DFT results

| Crystal | System | Method | Remark | Result |
|---|---|---|---|---|
| Cu_2 cluster adsorbed on the α-cristobalite SiO2(101) surface at a coverage of 4.9 single silanols/nm² | lowest-energy structure found, unreacted with the surface | r²SCAN+rVV10 | this method missed its lab check | island binding energy per atom with respect to well-separated adatoms (> 0 if bound) 1.15 eV; binding energy of one atom to the rest of the adsorbed cluster, relative to an isolated adatom (positive if bound) 2.29 eV; E_form per atom (vs. bulk metal) 2.31 eV; mean adsorption energy per atom relative to free atoms (positive = exothermic) 1.83 eV |
| tungsten cluster (n = 5) on a bare TiN(100) substrate | lowest-energy structure found, unreacted with the surface | DFT-PBEsol | the same calculation in r2SCAN+rVV10 missed its lab check | island binding energy per atom with respect to well-separated adatoms (> 0 if bound) 2.68 eV; binding energy of one atom to the rest of the adsorbed cluster, relative to an isolated adatom (positive if bound) 3.13 eV; E_form per atom (vs. bulk metal) 2.42 eV; mean adsorption energy per atom relative to free atoms (positive = exothermic) 6.72 eV; dissociation energy into adsorbed 3-atom and 2-atom clusters 4.50 eV |
| Sb_3 cluster adsorbed on Mo(110) | lowest-energy structure found, unreacted with the surface | DFT-PBEsol | the same calculation in r2SCAN+rVV10 missed its lab check | island binding energy per atom with respect to well-separated adatoms (> 0 if bound) -0.11 eV; binding energy of one atom to the rest of the adsorbed cluster, relative to an isolated adatom (positive if bound) -0.17 eV; mean adsorption energy per atom relative to free atoms (positive = exothermic) 4.92 eV |
| a 2-atom Rh cluster on a free monolayer of MoS2, with one top S in 16 missing | lowest form found, unreacted with the surface | rev-vdW-DF2 | the same calculation in r2SCAN+rVV10 missed its lab check; each separated part has a vacancy of its own | island binding energy per atom with respect to well-separated adatoms (> 0 if bound) -0.49 eV; binding energy of one atom to the rest of the adsorbed cluster, relative to an isolated adatom (positive if bound) -0.99 eV |